DFT results

[HSE06 ΔSCF on r²SCAN+rVV10 geometries] amorphous InGaZnO4 with 6.9 OH per nm², surface Ga atom (bonded to 3 O, and to Cl of the adsorbate; 1.2 Å below the adsorbate-free surface's top heavy atom) beside reacted SiHCl3 (split into Cl2HSi (on O) and Cl (on Ga)), coverage 0.86 per nm² (remark: its lab check passed, but had no case like this; one small patch, and a learned potential made the glass; the surface is metastable, as it has a lower form; its calibration, in a metal, may not carry over; other products may be lower): EB(Ga 2p3/2) (adsorbate-free surface E_vac = 0, calibrated to one experimental line) = 1122.62 eV